With r²SCAN, we obtain for ordered Ba0.375Sr0.625Si2 (Pm) a hole effective mass (harmonic mean over directions) of 0.484 m_e, a maximum phonon frequency at Γ (simulation cell) of 508.0 cm-1 and an energy relative to the composition-weighted average of BaSi2 and SrSi2 in their Pnma forms of 28.20 meV/atom.
Calculations on K2CdSiO4 (I-4) with LDA yield a hole effective mass (harmonic mean over directions) of 3.835 m_e.
With optB88-vdW, we obtain for Cs2SrZn2S4 (C2/m) (remark: doubtful) a hole effective mass (harmonic mean over directions) of 0.891 m_e.
Calculations on Cs2SrCdBr6 (Fm-3m) with mBEEF (remark: doubtful) yield a hole effective mass (harmonic mean over directions) of 1.688 m_e.
With GGA-PBEsol, we obtain for K2MgGeTe4 (I-42m) a hole effective mass (harmonic mean over directions) of 0.596 m_e, a Hill-averaged shear modulus GH of 10.72 GPa, a VRH Young's modulus of 27.20 GPa, an elastic constant C11 of 32.80 GPa and an elastic constant C12 of 12.19 GPa.
With GGA-PBEsol, we obtain for Mg2ZnCdO4 (I-4) a hole effective mass (harmonic mean over directions) of 0.968 m_e, a Hill-averaged shear modulus GH of 35.11 GPa, a VRH Young's modulus of 96.03 GPa, a maximum phonon frequency at Γ (simulation cell) of 542.2 cm-1, an energy relative to the composition-weighted average of MgCdO2 and MgZnO2 in their I-42d forms of 9.417 meV/atom and a Poisson's ratio (Voigt–Reuss–Hill average) of 0.368.
Calculations on Rb2SCl4I2 (I4/mmm) with WC yield a hole effective mass (harmonic mean over directions) of 0.240 m_e.
Calculations on Ca2SeF2 (I4/mmm) with LDA yield a hole effective mass (harmonic mean over directions) of 0.677 m_e, a Hill-averaged shear modulus GH of 34.64 GPa, a VRH Young's modulus of 89.67 GPa, an elastic constant C11 of 156.6 GPa and an elastic constant C12 of 27.56 GPa.
With r²SCAN, we obtain for ordered In0.5Ga0.5Sb (I-42d) (remark: doubtful: the gap is so narrow that the bands may be inverted) a hole effective mass (harmonic mean over directions) of 0.036 m_e. Experiment gives In0.5Ga0.5Sb (alloy, F-43m) a hole mass of 0.28 m_e (polycrystal, 1.8e+19 carriers per cm³, 300 K, p-type, infrared reflectivity).
With N12, we obtain for ordered Ga0.2Al0.8P (Imm2) a hole effective mass (harmonic mean over directions) of 0.351 m_e.
Calculations on GaAl3P3Sb (R3m) with LDA yield a hole effective mass (harmonic mean over directions) of 0.256 m_e.
Calculations on AgPSnS4 (Imma) with r²SCAN (remark: doubtful: the gap is so narrow that the bands may be inverted) yield a hole effective mass (harmonic mean over directions) of 0.863 m_e.
With r²SCAN, we obtain for K2NaRbAg2Bi2 (Pm) a hole effective mass (harmonic mean over directions) of 1.715 m_e, a maximum phonon frequency at Γ (simulation cell) of 168.7 cm-1 and an energy relative to the composition-weighted average of K3RbAg2Bi2 and Na3RbAg2Bi2 in their Pm forms of 2.662 meV/atom.
Calculations on CsK2Br3 (I4/mmm) with HSE (remark: doubtful) yield a hole effective mass (harmonic mean over directions) of 1.484 m_e.
Calculations on RbCsPtF6 (P312) with r²SCAN (remark: doubtful) yield a hole effective mass (harmonic mean over directions) of 7.600 m_e.
With HSE12s, we obtain for Pb5SSe4 (C2/m) (remark: doubtful) a hole effective mass (harmonic mean over directions) of 0.126 m_e.
With rVV10, we obtain for PtS6F2 (C2/m) a hole effective mass (harmonic mean over directions) of 1.121 m_e.
Calculations on BaSr2As2 (P-3m1) with r²SCAN (remark: doubtful) yield a hole effective mass (harmonic mean over directions) of 1.320 m_e.
With vdW-DF-C09, we obtain for KSnH (P21/m) a hole effective mass (harmonic mean over directions) of 0.334 m_e, a Hill-averaged shear modulus GH of 10.38 GPa, a VRH Young's modulus of 26.01 GPa, a Poisson's ratio (Voigt–Reuss–Hill average) of 0.253 and an aggregate compressional wave velocity VP of 3.071 km s⁻¹.
Calculations on Mg4GeS2O3 (Cm) with r²SCAN (remark: doubtful) yield a hole effective mass (harmonic mean over directions) of 0.968 m_e.
With r²SCAN, we obtain for Sc2InAl3N6 (P3m1) a hole effective mass (harmonic mean over directions) of 0.660 m_e.
With r2SCAN+rVV10, we obtain for GeSnS2Se2 (Pm) (remark: doubtful) a hole effective mass (harmonic mean over directions) of 0.557 m_e.
With HSE, we obtain for Hg4Zn4Se7S (P1) a hole effective mass (harmonic mean over directions) of 0.224 m_e and an energy relative to the composition-weighted average of HgZnS2 and HgZnSe2 in their Pna21 forms of 1.640 meV/atom.
With GGA-PBEsol, we obtain for BaSrMgMoO6 (F-43m) (remark: doubtful) a hole effective mass (harmonic mean over directions) of 1.456 m_e.